Simulation summary

Within transition-state theory on r2SCAN+rVV10 (no better than guessing on published processes), the initial uptake of HfCl4 after the inhibitor acetic acid (100 Pa; a full layer wherever it stays) on bare Cu(111) versus amorphous SiO2 with 4.1 OH per nm² (precursor at 10 Pa) (remark: this method missed its lab check on sticking probabilities; first steps on ideal surfaces, not a film's selectivity; one patch of a glass that a learned potential made; the limits are for a further step that takes 1 s or no time; the slab has a lower form; this approach missed its lab check on selectivity; uptake on Cu(111) is rough; uptake on SiO2 may be too low) is found to have a lower limit of log10 of the uptake rate on Cu(111) over that on SiO2 (150 °C) of 0.0 and a upper limit of log10 of the uptake rate on Cu(111) over that on SiO2 (150 °C) of 2.5.